Simulation summary

DFT (r2SCAN) gives BaRh2SnP (I4mm, #107) (remark: metallic, and in good metals electrons carry most of the heat) a Pugh's ductility index (B/G) of 1.77, a longitudinal sound velocity v_L of 4.19 km/s, a transverse speed of sound of 2.38 km/s, a mean acoustic wave velocity of 2.65 km/s, a T_Debye of 278 K and a κ_min of 0.62 W/m-K. DFT (r2SCAN) predicts that Mg2Ni5AlB2 (P4/mbm, #127) has a worst-axis ρ_0λ of 19.0 ×10⁻¹⁶ Ω m² and a current spin polarisation P of 2 %. r2SCAN + SOC predicts that Sr2BiTaO6 (P4mm, #99) has a VB spin splitting of 4 meV, a CB spin splitting of 37 meV and a spin-splitting coefficient α_CB of 0.42 eV Å. hybrid DFT (HSE06) gives TlCdO(AsO4) (C2/c) a calculated minimum direct energy gap of 2.57 eV, a calculated fundamental gap including spin–orbit effects of 2.24 eV and a calculated minimum direct band gap with spin-orbit coupling of 2.56 eV. DFT (r2SCAN) predicts that Ag4Zn3 (P6/mmm, #191) has an interband part of Im ε(ω) at a photon energy of 3 eV of 6.5 and an interband part of Im ε(ω) at a photon energy of 5 eV of 3.4. r2SCAN+U gives Gd2FeSbO7 (Imma, #74) a shortest Sb–O bond length of 1.97 Å, a shortest Fe–O bond length of 2.02 Å and a shortest Gd–O bond length of 2.21 Å. DFT (r2SCAN) gives VFeRuGa (F-43m, #216) a real part of the relative permittivity at 633 nm of 18 and an imaginary part of the relative permittivity at 633 nm of 53. r2SCAN+rVV10 predicts that Cs2AtBr7 (I4/mmm, #139) has a density of states effective mass for electrons of 7.6 m_0, an effective density of states in the conduction band at 300 K of 5.3e+20 per cm³, a gap to the next-higher conduction band of 0.00 eV, an effective mass of a hole (m*_h) of 0.29 m_0, a density-of-states mass m_d* for holes of 5.1 m_0 and an effective density of states in the valence band at 300 K of 2.9e+20 per cm³. DFT (r2SCAN) predicts that Mg3Au2Zn2P4 (P-3m1, #164) has a real part of the relative permittivity at 633 nm of 17 and an imaginary part of the relative permittivity at 633 nm of 7.7. DFT (r2SCAN) gives LaNiPdGa (R3m, #160) an average volume per atom of 19.5 Å3/atom. r2SCAN+rVV10 gives C4H6NiS6 (P2_1/c, #14) an E above hull of 114 meV atom⁻¹, a cohesive energy E_c of 4.09 eV atom⁻¹ and a ρ_calc of 2.07 g/cm³. DFT (r2SCAN) predicts that MgSc3Hf2N6 (C2/m) has an abs. cross section per particle volume (small sphere in water, 400–700 nm) of 3.2 μm²/μm³ and an abs. cross section per particle volume (small sphere in water, 700–1350 nm) of 26 μm²/μm³. r2SCAN+U+rVV10 predicts that CrUI6 (C2/m) has a magnetic moment per atom of 0.75 Bohr magnetons per atom. GW (G₀W₀@r2SCAN) predicts that pyrochlore Lu2Sn2O7 has a calculated minimum direct energy gap of 5.00 eV, a VBM quasiparticle weight Z of 0.78, a CBM quasiparticle weight Z of 0.84, a calculated fundamental gap including spin–orbit effects of 4.98 eV and a calculated minimum direct band gap with spin-orbit coupling of 4.98 eV. DFT (r2SCAN) predicts that CaMg9Zn3 (C2/m, #12) has a Zn 3d orbital occupancy per atom of 10 and a normalized first moment of the occupied Zn 3d projected density of states about E_F of -7.50 eV. r2SCAN+rVV10 shifted to the HSE06 gap gives CaGe3Br8 (R-3m, #166) a n_∞ of 2.25, an electronic dielectric constant of 5.08, an index of refraction at 589 nm of 2.38, an optical birefringence (λ → ∞) of 0.083, a birefringence at a wavelength of 589 nm of 0.098 and a constringence of 14.